With HSEsol, we obtain for a Co8Ir(001) slab (I4/mmm, no. 139) (7.0 Å film) a calculated band gap of 0.00 eV.

Calculations on a (001) film of KMnO4 (about 11 Å thick) with HISS yield a calculated band gap of 3.74 eV.

With HISS, we obtain for Au2Cu8Ge (C2/m) a calculated band gap of 0.00 eV.

With HSE12, we obtain for a (101) film of PtIn2 (about 11 Å thick) a calculated band gap of 0.00 eV.

Calculations on Bi2Zn2Ca (P-3m1, no. 164) with hybrid DFT (HSE06) yield a calculated band gap of 0.00 eV.

Calculations on Pt3Hf2CdMg (Pm, no. 6) with hybrid DFT (HSE06) yield a calculated band gap of 0.00 eV.

Calculations on a Ni2LaSbN(100) slab (Cmcm, no. 63) (7.5 Å film) with hybrid DFT (HSE06) yield a calculated band gap of 0.00 eV.

With DFT (LDA), we obtain for a Sc3S2(11-20) slab (R-3m, no. 166) (3.6 Å film) a calculated band gap of 0.00 eV.

Calculations on a V2NiO6(010) slab (Amm2, no. 38) (10.7 Å film) with hybrid DFT (HSE06) yield a calculated band gap of 2.72 eV.

With MS0, we obtain for Ni2RhSc3SiGe2 (Amm2, no. 38) a calculated band gap of 0.00 eV.

Calculations on a Co7Fe(11-20) slab (P-6m2, no. 187) (3.7 Å film) with DFT (LDA) yield a calculated band gap of 0.00 eV.

With DFT (r2SCAN), we obtain for Mn3Ta2Si (P6_3/mmc, no. 194) a calculated band gap of 0.00 eV.

With hybrid DFT (HSE06), we obtain for an YSrO(110) slab (C2/m, no. 12) (7.8 Å film) a calculated band gap of 0.00 eV.

With DFT (PBEsol), we obtain for the (10-10) surface of Pd5Ni (R32) (4.0 Å film) a calculated band gap of 0.00 eV.

Calculations on an AlGaIn2Te4(100) slab (I-42m, no. 121) (8.3 Å film) with hybrid DFT (HSE06) yield a calculated band gap of 0.82 eV.

With DFT (PBEsol), we obtain for an AlGa2PAs2(010) slab (Imm2, no. 44) (17.8 Å film) a calculated band gap of 0.80 eV.

Calculations on a Zn3Mg3S5Se(010) slab (Cm, no. 8) (11.8 Å film) with hybrid DFT (HSE06) yield a calculated band gap of 3.71 eV.

With HSE06+D3, we obtain for an ultrathin sheet of Bi2MgTe4 (R-3m, no. 166) (1 layer) a calculated band gap of 1.61 eV.

With DFT (PBEsol), we obtain for Co2LiIO6 (R3, no. 146) (remark: doubtful) a calculated band gap of 0.27 eV.

Calculations on a (100) film of BaAu2InSn (about 9 Å thick, with Pd for the outermost Au) with DFT (r2SCAN) yield a calculated band gap of 0.00 eV.

With DFT (PBEsol), we obtain for a ZnNi2Y(001) slab (Pmma, no. 51) (6.5 Å film) a calculated band gap of 0.00 eV.

Calculations on HgCdMg2Se4 (Cm, no. 8) with DFT (PBEsol) yield a calculated band gap of 0.91 eV.

With HISS, we obtain for the (110) surface of Zr6N5 (C2/m) (13.9 Å film) a calculated band gap of 0.00 eV.

Calculations on an ultrathin sheet of PbB2O3F2 (P31m, no. 157) (1 layer) with hybrid DFT (HSE06) yield a calculated band gap of 5.17 eV.